Within MACE-MPA-0 (machine-learned potential), the (100) surface of Na2CdTiO4 (space group I-4) (5.1 Å film) is found to have a surface formation energy of 0.67 J m⁻².
Within r²SCAN, a (110)-oriented surface of titanium rhodium arsenide TiRhAs (space group F-43m) (8.2 Å slab) is found to have a surface formation energy of 1.84 J m⁻².
Within HSE, a (100)-oriented surface of titanium molybdenum silicide Ti2Mo3Si3 (space group Ibam) (9.6 Å slab) (remark: doubtful: it includes the strain energy of another functional's geometry) is found to have a surface formation energy of 2.92 J m⁻².
Within BLYP, a (010)-oriented surface of yttrium scandium germanide YScGe2 (space group Pmc2_1) (5.6 Å slab) (remark: doubtful: it includes the strain energy of another functional's geometry) is found to have a surface formation energy of 1.04 J m⁻².
Within vdW-DF-cx, a (001)-oriented surface of niobium nickel silicide NbNiSi (space group Pnma) (10.5 Å slab) (remark: doubtful: it includes the strain energy of another functional's geometry) is found to have a surface formation energy of 3.20 J m⁻².
Within HSE, a (001)-oriented surface of iridium diboride (IrB2) (space group Pmmn) (8.0 Å slab) (remark: doubtful: it includes the strain energy of another functional's geometry) is found to have a surface formation energy of 2.61 J m⁻².
Within HSE, a (100)-oriented surface of lead cadmium zinc selenide PbCdZn2Se4 (space group I-4) (12.2 Å slab) (remark: doubtful: the cells may differ in a second way, such as a distortion that only some of them made, so their differences needn't come from the stated change) is found to have a surface formation energy of 0.52 J m⁻².
Within GGA-PBEsol, the (100) surface of Y2Co2Zn (space group Immm) (8.1 Å film) is found to have a surface formation energy of 1.52 J m⁻².
Within HSE, a (010)-oriented surface of yttrium hafnium nitride Y2Hf2N3 (space group C2/m) (5.0 Å slab) (remark: doubtful: it includes the strain energy of another functional's geometry) is found to have a surface formation energy of 2.00 J m⁻².
The (10-10) surface of MoNi3 (space group P63/mmc) (4.3 Å film) was studied in r²SCAN, where its surface formation energy equals 2.43 J m⁻².
intermetallic Nb8Mn(100) (space group I4/mmm) (9.7 Å slab) was studied in optPBE-vdW (remark: doubtful: it includes the strain energy of another functional's geometry), where its surface formation energy equals 2.43 J m⁻².
A (001)-oriented surface of lanthanum bismuth antimonide LaBi2Sb2 (space group Cmcm) (9.5 Å slab) was studied in GGA-PBEsol, where its surface formation energy equals 0.52 J m⁻².